| crystal | case | method | remark | result |
|---|---|---|---|---|
| amorphous InGaZnO4 of low density (4.75 g/cm³) | Zn atom (neighbours O at 1.83, 1.88 and 1.88 Å; nearest metal Zn at 2.95 Å; 2.43 Å from the defect) at an O vacancy (charge +2; the missing O was bonded to 2 In and 1 Zn; nearest metals Zn at 2.4 Å, Zn at 2.8 Å, In at 2.9 Å, Ga at 3.9 Å and Zn at 4.0 Å) | LAK on r2SCAN geometries | such values missed their lab check; a learned potential made the glass; includes a lasting rearrangement of the glass | quadrupole coupling C_Q of ⁶⁷Zn 55.3 MHz; field-gradient asymmetry η 0.32 |
| amorphous indium zinc oxide with an atomic In:Zn ratio of 1:5 | Zn atom (bonded to 4 O at 1.91 to 1.99 Å), defect-free, quenched sample 1 | r²SCAN | such values missed their lab check; a learned potential made the glass | quadrupole coupling C_Q of ⁶⁷Zn 14.1 MHz; field-gradient asymmetry η 0.70 |
| amorphous indium zinc oxide with an atomic In:Zn ratio of 1:3 | Zn atom (bonded to 4 O; 2.92 Å from the defect) at an O vacancy (charge +2; the missing O was bonded to 3 In and 1 Zn; nearest metals In at 2.0 Å, In at 2.2 Å, In at 2.6 Å, Zn at 2.8 Å and Zn at 2.9 Å) | LAK on r2SCAN geometries | such values missed their lab check; a learned potential made the glass; includes a lasting rearrangement of the glass; the sign means little, as η is near 1 | quadrupole coupling C_Q of ⁶⁷Zn 17.2 MHz |
| amorphous In-Zn oxide (In:Zn = 1:1) | Zn atom (bonded to 4 O; 3.41 Å from the defect) at an O vacancy (charge +2; the missing O was bonded to 3 In and 1 Zn; nearest metals Zn at 2.1 Å, In at 2.2 Å, In at 2.5 Å, In at 2.7 Å and Zn at 3.4 Å) | LAK on r2SCAN geometries | such values missed their lab check; a learned potential made the glass | quadrupole coupling C_Q of ⁶⁷Zn 15.3 MHz |
| amorphous In-Ga-Zn oxide (In:Ga:Zn = 1:1:4) | Zn atom (bonded to 4 O; to 3 O without the defect; 3.13 Å from the defect) at an O vacancy holding two H (charge +2; as one H on metal and a hydroxyl; the missing O was bonded to 1 In and 3 Zn; nearest metals Zn at 1.9 Å, Zn at 2.0 Å, Zn at 2.4 Å, In at 2.6 Å and Ga at 3.1 Å) | LAK on r2SCAN geometries | such values missed their lab check; a learned potential made the glass | quadrupole coupling C_Q of ⁶⁷Zn 31.7 MHz |
| amorphous In-Ga-Zn oxide (In:Ga:Zn = 2:1:1) | Zn atom (bonded to 4 O; 3.98 Å from the defect) at an O vacancy (charge +2; the missing O was bonded to 1 In, 1 Ga and 2 Zn; nearest metals Zn at 1.9 Å, In at 2.4 Å, Zn at 2.8 Å, Ga at 2.8 Å and Ga at 3.6 Å) | r²SCAN | such values missed their lab check; a learned potential made the glass; includes a lasting rearrangement of the glass | quadrupole coupling C_Q of ⁶⁷Zn 12.8 MHz; field-gradient asymmetry η 0.45 |
| amorphous In-Ga-Zn-O (In:Ga:Zn = 1:3:2) | Zn atom (bonded to 4 O; 3.34 Å from the defect) at interstitial H (charge +1; as a hydroxyl; nearest metals Zn at 2.4 Å, In at 2.5 Å, In at 2.8 Å, Ga at 2.9 Å and Zn at 2.9 Å) | LAK on r2SCAN geometries | such values missed their lab check; a learned potential made the glass | quadrupole coupling C_Q of ⁶⁷Zn 16.9 MHz |
| amorphous In-Ga-Zn-O (In:Ga:Zn = 2:1:2) | Zn atom (bonded to 4 O; 2.88 Å from the defect) at an O vacancy (charge +2; the missing O was bonded to 2 In and 2 Zn; nearest metals Zn at 1.8 Å, In at 2.3 Å, Zn at 2.9 Å, In at 2.9 Å and Zn at 3.2 Å) | HSE06 on r2SCAN geometries | such values missed their lab check; a learned potential made the glass | quadrupole coupling C_Q of ⁶⁷Zn -14.9 MHz |
| amorphous In-Ga-Zn oxide (In:Ga:Zn = 3:1:2) | Zn atom (bonded to 4 O at 1.87 to 2.05 Å), defect-free, quenched sample 5 | HSE06 on r2SCAN geometries | such values missed their lab check; a learned potential made the glass | quadrupole coupling C_Q of ⁶⁷Zn -29.3 MHz |
| amorphous In-Ga-Zn-O (In:Ga:Zn = 1:2:1) | Zn atom (bonded to 4 O; 3.94 Å from the defect) at an O vacancy holding one H (charge -1; as H on metal; the missing O was bonded to 3 Ga; nearest metals In at 1.6 Å, Zn at 1.7 Å, In at 2.6 Å, Ga at 2.7 Å and Zn at 3.9 Å) | LAK on r2SCAN geometries | such values missed their lab check; a learned potential made the glass; metals trap two of the electrons, and in HSE06 such forms are almost never as stable as charge +1; the sign means little, as η is near 1 | quadrupole coupling C_Q of ⁶⁷Zn -23.8 MHz |
| amorphous In-Ga-Zn-O (In:Ga:Zn = 1:3:6) | Zn atom (bonded to 4 O; to 5 O without the defect; 3.48 Å from the defect) at an O vacancy (charge +2; the missing O was bonded to 1 In and 2 Zn; nearest metals In at 2.1 Å, Zn at 2.3 Å, Zn at 3.0 Å, Ga at 3.3 Å and Zn at 3.4 Å) | HSE06 on r2SCAN geometries | such values missed their lab check; a learned potential made the glass | quadrupole coupling C_Q of ⁶⁷Zn 16.1 MHz |